Simulation summary

* Al3In2PAs4 (space group R3m), neutral arsenic vacancy defect (next to 4 In), 40-atom cell: AM05 (remark: doubtful: the moment doesn't fit the electron count, so bands are partly filled on this k-mesh) net spin moment of the cell 0.551 μB, largest spin moment on one atom 0.125 μB
* Ba2SrS3 (space group P-3m1), (10-10) surface, 3.8 Å film: DFT-HSE06 calculated smallest direct gap 2.226 eV
* TiNbMo2 (space group Fm-3m), neutral Ti vacancy, 32-atom cell: DFT-r2SCAN mean outward shift of the defect site's first shell of neighbours -0.100 Å, largest shift of a host atom 0.100 Å
* (001) Pd4Te surface (space group P-421c), 8.6 Å film: DFT-HSE06 calculated band gap 0.00 eV
* In2ZnMg6 (space group P-62m): DFT-r2SCAN lattice constant a 8.099 Å, lattice constant c 3.397 Å
* InFe7CN (space group F-43m): BEEF-vdW energy of formation 0.09 eV/atom
* MoReS3Te (space group Pm), sheet, 3 layers: HSE06+D3(BJ) calculated band gap 0.00 eV
* (001) AgAu surface (space group Pmma), 5.0 Å film: DFT-r2SCAN (remark: doubtful) work function 4.91 eV
* (100) In2ZnAg4 surface (space group C2/m), 11.6 Å film: optB88-vdW work function 4.17 eV
* MoWSTe3 (space group Cm), iodine substituting for tellurium (site 1 of 3), 1 in 12: r2SCAN+rVV10 (remark: doubtful) net spin moment of the cell 1 μB, largest spin moment on one atom 0.628 μB
* RuLaCa2O6 (space group R-3), iron substituting for ruthenium, 1 in 4: GW (G0W0@HSE06) (remark: doubtful) calculated widest gap near the Fermi level 2.203 eV, calculated gap between filled and empty levels 2.203 eV
* AlGa5N4As2 (space group Cm), antimony substituting for nitrogen (site 2 of 4), 1 in 12: r2SCANh+SOC calculated gap between filled and empty levels 0.000 eV
* (100) Zn3Cu2 surface (space group Fdd2), 6.5 Å film: DFT-HSE06 calculated band gap 0.00 eV
* HfIr5Al4 (space group P4/mmm), (110) surface, 6.3 Å film: DFT-PBEsol work function 4.85 eV
* Hf5TaC6, (010) film, about 15 Å thick ({110} on the underlying cubic axes), with Ge for the outermost C: DFT-PBEsol density of states within about 0.2 eV of the Fermi level 0.311 states/eV per atom
* Sn3Br2I4 (space group P-3m1), neutral I vacancy (site 2 of 2), 36-atom cell, from the pure elements: DFT-HSE06 (remark: doubtful: it includes the strain energy of another functional's geometry) defect formation energy 2.24 eV
* In2Ga2P3Sb (space group P3m1): DFT-r2SCAN lattice constant a 8.218 Å, lattice constant c 13.72 Å
* Al3Zn6AuAg2La12 (space group C2/m): DFT-r2SCAN volume 27.1 Å³/atom
* Al2AsSb (space group R-3m): BEEF-vdW calculated band gap 0.00 eV
* monoclinic lanthanum niobate, barium substituting for lanthanum, 1 in 4: DFT-r2SCAN substitution energy 4.87 eV
* (100) CaCs2I4 surface (space group I4/mmm), 12.1 Å film: DFT-PBEsol ionization energy 5.57 eV
* CoPt4 (space group I4/m): TASK net moment 0.76 μB/atom
* Ga2ZnV (space group I-4m2): PET-OMat-S (machine-learned potential) bulk modulus 105 GPa
* Cu2PtCo (space group P4mm), aluminum substituting for platinum, 1 in 8: DFT-r2SCAN substitution energy -1.18 eV
* MoIn2SbO8 (space group Cmmm): DFT-HSE06 (remark: not the ground state) calculated widest gap near the Fermi level 2.149 eV, calculated gap between filled and empty levels 2.149 eV, largest spin moment on one atom 0.599 μB
* (010) Cu2NiSc3 surface (space group Cmmm), 6.7 Å film: DFT (LDA) (remark: doubtful: it includes the strain energy of another functional's geometry) surface energy 1.53 J/m2
* Y2CuTe (space group Cmcm): DFT-HSE06 calculated band gap 0.00 eV
* (100) Cu3Pd8 surface (space group C2/m), 8.3 Å film: DFT-HSE06 (remark: doubtful: it includes the strain energy of another functional's geometry) surface energy 1.59 J/m2
* MoSCl3 (space group P-1), phosphorus substituting for sulfur, 1 in 8: DD-r2SCANH (remark: doubtful) calculated widest gap near the Fermi level 1.985 eV, calculated gap between filled and empty levels 1.985 eV
* MoNbCN (space group P-6m2), neutral antisite niobium on the molybdenum sublattice, 32-atom cell: DFT-r2SCAN mean outward shift of the defect site's first shell of neighbours 0.022 Å, largest shift of a host atom 0.032 Å
* Co2La2O5 (space group C2/c): DFT-HSE06 density 6.741 g/cm³, mean distance to the nearest neighbour 2.001 Å, lattice constant a 7.931 Å, lattice constant b 7.934 Å, lattice constant c 7.488 Å, β of the conventional cell 95.84 °
* delafossite AgAlO2 (space group R-3m): DFT-HSE06 calculated smallest direct gap 4.196 eV